First-principles data

When the Σ41 (910)[001] symmetric tilt grain boundary in bcc Mo is calculated with r²SCAN (remark: not checked against measurements; may depend on the cell's size), the work of separation, W_sep is 5.44 J/m^2.

When gallium-doped Hf0.5Zr0.5O2 in the polar Pca2_1 phase, Ga on 6.25% of cation sites with compensating V_O on 1.56% of O sites (film orientation (001), biaxial strain -1%, alloy model: one Hf15Zr15Ga2O63 SQS, domain state: single, tensor axes: 1 = long axis, 3 = P direction from the fluorite reference) is calculated with DFT-LDA (remark: not checked against measurements), the e33 piezoelectric coefficient is -0.87 C m⁻², the e31 piezoelectric coefficient is -0.31 C m⁻², the e32 piezoelectric coefficient is -1.39 C m⁻², the e15 piezoelectric coefficient is 0.03 C m⁻² and the e24 piezoelectric coefficient is 1.03 C m⁻².

We ran r²SCAN+rVV10 on PCl3 adsorbed on bare RuAl(110) (coverage 1.00 per nm², reacted: split into P (on Al and Ru) and 3 × Cl (on Al and Ru), 3 P-Cl bonds opened) (remark: this method missed its lab check; other products may be lower) and found that its reactive adsorption energy E_ads vs. gas-phase adsorbate (more negative = stronger binding) is -6.50 eV.

When the band of the Ge-B stretch of BH2 bonded to two Ge (mixed with the skeletal bend at GeH bonded to B, Ge and two Si; the higher in wavenumber of 2 such; one mode per cell) at the reacting site after the step BH3(g) → BH2* + H* (at the two atoms of one dimer (bare Ge and bare Ge)) on clean Si(001)-2×1 (2.4 nm² cell) is calculated with GGA-PBEsol (remark: the product may have lower forms), the average length of the stretching bonds is 1.978 Å.

When TiN (space group Fm-3m) (in tension along [100], other stresses relaxed) is calculated with r²SCAN, the ρv² of the slowest elastic wave at 7.5% elongation is 126.6 GPa.

When wurtzite-structure GaN containing 25 at.% zinc and 12.5 at.% niobium relative to total cations (fully relaxed Ga30Zn12Nb6N48 supercell, one special quasi-random structure) is calculated with r²SCAN+rVV10 (remark: not checked against measurements), the ε⊥^S (static, E ⊥ c) is 11.60 and the static dielectric tensor component ε33 at fixed strain is 13.88.

When an O atom (bonded to 1 In and 2 Ga; 3.28 Å from the defect) at interstitial H (charge +1; as a hydroxyl; nearest metals In at 2.6 Å, In at 2.7 Å, In at 2.7 Å, Zn at 2.9 Å and Ga at 3.0 Å) in amorphous indium gallium zinc oxide with an atomic ratio of In:Ga:Zn = 3:1:2 is calculated with LAK on r²SCAN geometries (remark: such values missed their lab check; a learned potential made the glass; the structure isn't a minimum in HSE06), the electric quadrupole coupling constant C_Q of the O-17 nucleus is 5.07 MHz.

We ran transition-state theory with Eckart tunneling on ωB97M-V//ωB97X-D3(BJ) on the gas-phase abstraction Cu(acac)2 + OH → Cu(CH3C(O)CHC(CH2)O)(acac) + H2O (acac: acetylacetonate) (remark: not checked against measurements) and found that its high-pressure-limit log₁₀(reaction efficiency per collision) at 100 °C is -3.3, its high-pressure-limit log₁₀(reaction efficiency per collision) at 200 °C is -3.3, its high-pressure-limit log₁₀(reaction efficiency per collision) at 300 °C is -3.4 and its high-pressure-limit log₁₀(reaction efficiency per collision) at 400 °C is -3.4.

We ran ωB97M(2) with measured sublimation enthalpies on the reaction Ni(Me-amd)2(g) → Ni(s) + 2 CH3NCCH2(g) + 2 HCN(g) + 3 H2(g) (Me-amd: N,N'-dimethylacetamidinate) (remark: the same calculation in ωB97M-V missed its lab check) and found that its ΔHr at 298 K is 5.91 eV.

When the band of the bend of OH bonded to two Hf (the 4th highest in wavenumber of 4 such; one mode per cell) at the reacting site after the step O-H* + WF6 → O-WF5* + HF on hydroxyl-terminated monoclinic HfO2(-111) with 2.3 terminal and 2.3 bridged OH per nm² (1.3 nm² per periodic cell) is calculated with GGA-PBEsol (remark: not checked against measurements; the product may have lower forms), the infrared intensity per cell for polarization perpendicular to the surface is 2.4 km/mol.

When the 180° domain wall on the (21-30) plane in wurtzite GaN (an IDB* broken by a kink at every 2.5 cells, which steps forward by shifting these kinks along, with both directions across the polar axis strained by +1%) is calculated with LDA on r²SCAN+rVV10 geometries (remark: not checked against measurements), the domain wall energy density is 373 mJ/m² and the Ea for one-step motion of the whole domain wall, per unit area is 197.2 mJ/m².

We ran r²SCAN on boron-doped silicon (Fd-3m) with a substitutional dopant concentration of 2.3×10²⁰ cm⁻³ (0.463 at.%) (periodically repeated neutral dopants, lattice constants fixed at the undoped r2SCAN values) (remark: the same calculation in HSE06 missed its lab check) and found that its relative SOC shift of the hole optical mass in the pristine crystal under equivalent rigid-band hole doping is 5 %.

When the cleavage of the Si–N bond of the silicon nitride cluster model Si(OH)3-NH2 by H3PO4 in aqueous solution (associative pathway, 4 additional explicit waters, etchant concentration 1 mol/L) is calculated with PBE0-D3(BJ)/SMD//B3LYP-D4 (remark: this method missed its lab check; the change with temperature is unreliable; ωB97M-V's Si-N barriers are far below those from measured etch rates), the log₁₀(k_TST/s⁻¹) per bond (80 °C, [etchant] = 1 M) is 9.5 and the log₁₀(k_TST/s⁻¹) per bond (160 °C, [etchant] = 1 M) is 9.8.

We ran r²SCAN+rVV10 on the band of the scissor of CH2 bonded to C and N (mixed with the antisymmetric deformation of CH3 bonded to N; antisymmetric deformation of CH3 bonded to C; the lower in wavenumber of 2 such; one mode per cell) at the reacting site after the step O-H* + Hf(NEtMe)4 → O-Hf(NEtMe)3* + HNEtMe on a-SiO2 surface at a coverage of 4.1 OH/nm² (1.5 nm² per periodic cell) (remark: one small patch, and a learned potential made the glass; the product may have lower forms) and found that its contribution of the assigned motion to the band is 32 %.

When the isolated neutral He–Au diatomic system (lowest-energy electronic solution found, head-on encounter, energy as ECM) is calculated with scalar-relativistic ωB97M-V (remark: not checked against measurements), the closest-approach distance at 1000 eV is 0.3054 Å and the closest-approach distance at 3000 eV is 0.1864 Å.

We ran ωB97M-V//ωB97X-D3(BJ) on the gas-phase ion-pair formation e⁻ + Ir(CO)(CNMe) → Ir(CNMe)⁻ + CO⁺ + e⁻ (CNMe: methyl isocyanide) (remark: not checked against measurements; unsure, as CCSD(T) disagrees; includes a large, rough spin-orbit shift) and found that its 0 K thermochemical limit for the reaction is 15.92 eV.

We ran r²SCAN on a Zn atom (bonded to 4 O; 2.81 Å from the defect) at interstitial H (charge +1; as a hydroxyl; nearest metals Zn at 2.3 Å, Ga at 2.5 Å, In at 2.6 Å, Zn at 2.8 Å and In at 2.9 Å) in a-InGaZnO4 at a low density of 5.53 g/cm³ (remark: not checked against measurements; a learned potential made the glass; without the cell's charged background, about 0.2 eV higher per unit of positive charge; with the core hole its sign may differ) and found that its initial-state zinc 1s core-electron binding energy minus its mean value in the film without defects is -0.09 eV and its initial-state contribution to the Zn 1s binding energy shift, referenced to the same atom with no defect present is 0.12 eV.

We ran CCSD(T)//ωB97X-D3(BJ) on the gas-phase addition MoO2F2 + SiH2Cl2 → MoO(SiH2ClO)ClF2 (remark: not checked against measurements; its basis overbinds saddles with such heavy atoms, so the barrier is probably too low) and found that its 298 K activation enthalpy for the singlet channel measured from the separated-reactant asymptote is 61.7 kJ/mol.

When the AlH(CH3)I adsorbate on the Al/Sc-terminated Al3Sc(111) facet is calculated with rev-vdW-DF2 (remark: some starts fell apart, so it may be short-lived), the r(C–H) within the adsorbate is 1.10 Å, the r(Al–H) within the adsorbate is 1.89 Å and the r(Al–I) within the adsorbate is 2.69 Å.

We ran GGA-PBEsol on orthorhombic Al3Ni (space group Pnma, No. 62) (at the r2SCAN equilibrium geometry, lattice constants ordered c < a < b) and found that its ρ₀λ product along a (constant mean free path approximation) is 18.0 ×10⁻¹⁶ Ω m², its ρλ along the b axis at constant λ is 12.1 ×10⁻¹⁶ Ω m², its c-axis ρ₀λ figure of merit in the constant-mean-free-path approximation is 15.6 ×10⁻¹⁶ Ω m² and its ρ0λ from the directionally averaged conductivity in the constant-mean-free-path approximation is 14.8 ×10⁻¹⁶ Ω m².

We ran transition-state theory on rev-vdW-DF2//r²SCAN+rVV10 on the reaction Hf(NMe2)4 → Hf(NMe2)3* + NMe2* (Hf(NMe2)4 = tetrakis(dimethylamido)hafnium) at a full inhibitor layer of 3-hexyne (bound by hexyne → C6H9* + ½ H2; 2.7 per nm²), less one molecule per cell, on bare Cu(111) slab (1.48 nm² supercell, gas pressure 10 Pa) (remark: not checked against measurements; an unconfirmed saddle; the inhibitors move aside, over an unknown barrier; with estimated vibrations) and found that its log10 of the surface reaction rate constant relative to the adsorbed state, k in s⁻¹, T = 250 °C is -8.2.

We ran DD-PBE0 on HSE06 geometries on a N_O center in zircon (ZrSiO4) (net charge 0, electron spin 1/2, roughly Cs local symmetry) and found that its net unpaired spin on all nitrogen atoms combined is 0.87 electrons, its net unpaired spin on all oxygen atoms combined is 0.13 electrons, its net unpaired spin on all silicon atoms combined is 0.01 electrons and its net unpaired spin on all zirconium atoms combined is -0.01 electrons.

When a C atom (in C8H8O2Ru; bonded to 2 H and 2 C; one of 2 alike) of reacted tricarbonyl(1,3-cyclohexadiene)ruthenium (split into C8H8O2Ru (on Ru) and CO (on Ru)) on Ru(0001) (clean surface) (adsorbate coverage of 0.99 per nm²) is calculated with RPBE ΔSCF on r²SCAN+rVV10 geometries (remark: its lab check passed, but had no case like this; other products may be lower; a charge-transfer final state, so the main line may lie higher), the binding energy Eb of the carbon 1s level with respect to the Fermi energy after calibration to one experimental line is 284.59 eV.

When the reaction N-H* + Ru(acac)2(CO)2 → N-Ru(acac)(CO)2* + Hacac (Ru(acac)2(CO)2 = bis(acetylacetonato)dicarbonylruthenium) on AlN(0001) with 3/4 ML NH2 and 1/4 ML NH3 on the top-layer Al atoms (1.00 nm² supercell, gas pressure 10 Pa) is calculated with transition-state theory on ωB97M-V//r²SCAN+rVV10 (remark: not checked against measurements; the polar slab has an unscreened field), the log10(k_des/s⁻¹) of the gaseous product at 250 °C is 12.3.

When the aqueous-phase deprotonation step [WF5(OH)] → [WOF5]⁻ + H⁺ is calculated with r²SCAN-D4/SMD//B3LYP-D4 with no outer waters and a literature proton hydration energy (remark: the same calculation in ωB97M-V/SMD missed its lab check; the method's mean absolute error on like measurements is 4.0 log units), the pK_a at 25 °C is -15.3.

When 8L WS2 (AbA BcB CaC AbA BcB CaC AbA BcB stacking) (registry given bottom first, anions in caps) is calculated with r²SCAN+rVV10 (remark: not checked against measurements), the V_2 − V_1 (mean electrostatic potential at each layer's atoms, layers numbered from the bottom) is -46.4 mV, the number of electrons transferred per unit area from layer 1 to layer 2 above it is 1.62 ×10¹² cm⁻², the V_3 − V_2 (mean electrostatic potential at each layer's atoms, layers numbered from the bottom) is -54.6 mV, the number of electrons transferred per unit area from layer 2 to layer 3 above it is 1.68 ×10¹² cm⁻², the V_4 − V_3 (mean electrostatic potential at each layer's atoms, layers numbered from the bottom) is -55.1 mV and the number of electrons transferred per unit area from layer 3 to layer 4 above it is 1.75 ×10¹² cm⁻².

We ran ωB97M-V//ωB97X-D3(BJ) on the gas-phase dissociation Rh(dmae)2⁻ → Rh(dmae) + dmae⁻ (dmae: 2-dimethylaminoethoxo) (remark: not checked against measurements; a ground state's spin is unsure; spin-contaminated) and found that its dissociation energy D_0 is 3.45 eV.

When Zr2Ni3Si4 (space group Cmce) (r2SCAN structure, axes a < c < b) is calculated with GGA-PBEsol, the ballistic conductance per unit area across the (111) plane is 0.409 ×10¹⁵ S/m².

We ran CCSD(T)//ωB97X-D3(BJ) on gaseous VOF (name: fluorooxovanadium) (remark: not checked against measurements; spin-contaminated) and found that its vertical ionization potential is 9.23 eV.

We ran LAK on r²SCAN geometries on an O atom (bonded to 2 Ga and 1 Zn; 3.45 Å from the defect) at an O vacancy (charge +2; the missing O was bonded to 3 Ga; nearest metals Ga at 2.3 Å, Ga at 2.6 Å, Ga at 2.8 Å, Ga at 2.8 Å and Zn at 2.9 Å) in amorphous indium gallium zinc oxide with an atomic ratio of In:Ga:Zn = 1:3:2 (remark: such values missed their lab check; a learned potential made the glass) and found that its electric quadrupole coupling constant C_Q of the O-17 nucleus is 4.19 MHz.

We ran r²SCAN+rVV10 on the reaction H(g) + H* → H2(g) (abstraction by a radical) at a surface In atom on H-covered InN(0001) (H on three top atoms in four, 1.30 nm² cell) and found that its zero-point energy correction to the reaction energy from the separated reactants to the separated products is 0.11 eV.

When the third transition state in the aqueous cleavage of the Si-F bond of Si(OSiH3)3-F (a cluster model of fluorinated SiO2) by water (3 further explicit waters, in pure water, associative path; at this point: H transfer) is calculated with B3LYP-D4/C-PCM, the Si–F distance to the leaving group is 1.711 Å and the unsigned wavenumber of the imaginary mode is 463 cm⁻¹.